Computed values

## boron dopant replacing silicon at site 1 of atomic plane 3 (coordinated by 4 Si) at the interface between silicon and amorphous Ti0.50Si0.50, sample 10
r²SCAN results
volume added by the dopant: -11.4 Å³
energy left once the dopant is taken out: 0.0016 eV
volume change left once the dopant is taken out, in size: 0.38 Å³

## P for Si in plane 1 (site 3, with 4 Ti and 2 Si as neighbours) at a contact of amorphous Ti0.50Si0.50 on Si, sample 7
r²SCAN results
volume added by the dopant: -0.744 Å³
energy left once the dopant is taken out: 0.00048 eV
volume change left once the dopant is taken out, in size: 0.098 Å³

## indium dopant replacing silicon at site 1 of atomic plane 4 (coordinated by 4 Si) at the interface between silicon and amorphous Ti0.50Si0.50, sample 11
r²SCAN results
volume added by the dopant: 7.23 Å³
energy left once the dopant is taken out: 0.00054 eV
volume change left once the dopant is taken out, in size: 0.19 Å³

## Ga-for-Si substitution in layer 4 of a-Ti0.50(Si,Ge)0.50/Si0.5Ge0.5 interface sample 14 (site 1, NN: 2 Ge + 2 Si)
r²SCAN results
volume added by the dopant: 1.12 Å³
energy left once the dopant is taken out: 0.00082 eV
volume change left once the dopant is taken out, in size: 0.20 Å³

## As-for-Si substitution in layer 4 of a-Ti0.33(Si,Ge)0.67/Si0.5Ge0.5 interface sample 4 (site 1, NN: 1 Ge + 3 Si)
r²SCAN results
volume added by the dopant: 3.40 Å³
energy left once the dopant is taken out: 0.00042 eV
volume change left once the dopant is taken out, in size: 0.11 Å³